## In2IrCa(010) slab (#63)
r2SCAN results
WF: 2.8 eV

## B2 RhY(221) slab
r2SCAN results
WF: 3.1 eV

## Y6Mg5Sn (Cmmm), (132) surface
r2SCAN results
WF: 3.7 eV

## V6AuAl (Pm-3), (312) surface
r2SCAN results
WF: 3.9 eV

## NiCo2Ge2(011) slab (#51)
r2SCAN results
WF: 4.8 eV

## Ta2Ti3B6(101) slab (#65)
r2SCAN results
WF: 4.3 eV

## HfZrCuSi4 (Cmcm), (171) surface
r2SCAN results
WF: 4.4 eV

## Sc6O5(10-1) slab (#12)
r2SCAN results
WF: 2.5 eV